| formula | symmetry | case | method | M_tot per cell [Bohr magnetons] | highest spin magnetic moment among all atomic sites [Bohr magnetons] |
|---|---|---|---|---|---|
| α-cristobalite SiO2 | P41212 | Cd substituting for Si, 1 in 8 | r2SCAN+rVV10 | 2 | 0.458 |